{"compound": "RuAl", "space_group": "Pm-3m", "system": "dissolved Zn, rich limits set by the pure elements or spontaneous vacancies, ignoring other compounds", "method": "PBEsol on r²SCAN geometries", "remark": "the same calculation in r2SCAN missed its lab check; this route is in doubt", "equilibrium activation energy of diffusion by Ru vacancies, from its most stable site (Ru-rich) [eV]": 4.07, "equilibrium activation energy of diffusion by Al vacancies, from its most stable site (Ru-rich) [eV]": 5.65, "equilibrium activation energy of diffusion by Ru vacancies, from its most stable site (Al-rich) [eV]": 2.78, "equilibrium activation energy of diffusion by Al vacancies, from its most stable site (Al-rich) [eV]": 9.38}